First-principles data

interstitial H at the coincidence interface of C54 TiSi2(001) with Ru(0001), most stable site, one solute atom per 0.79 nm², matched at 1:3 surface cells, rotated by 29.9°, Ru strained by 2% and 1.4%, with a the shortest axis and c the longest | r²SCAN (remark: an idealized interface, with no sites tried inside the Ru) | shortest H–Si interatomic distance involving the solute 1.79 Å | shortest H–Ti interatomic distance involving the solute 1.81 Å | Bader charge of solute H -0.67 e | Voronoi cell volume of the H solute 8.1 Å^3
interstitial H at the (113) twin boundary in C54 TiSi2, most stable site, one solute atom per 0.72 nm², with a the shortest axis and c the longest | r²SCAN | shortest H–Si interatomic distance involving the solute 1.79 Å | shortest H–Ti interatomic distance involving the solute 1.84 Å | Bader charge of solute H -0.62 e | Voronoi cell volume of the H solute 10.7 Å^3
interstitial H at the coherent interface of C54 TiSi2(001) with O-terminated α-quartz SiO2(0001), most stable site, one solute atom per 0.59 nm², matched at 1:1 surface cells, rotated by 0.1°, SiO2 strained by -2.9% and -3.4%, with a the shortest axis and c the longest | r²SCAN (remark: an idealized interface, with no sites tried inside the SiO2) | shortest H–Si interatomic distance involving the solute 1.51 Å | Voronoi cell volume of the H solute 15.9 Å^3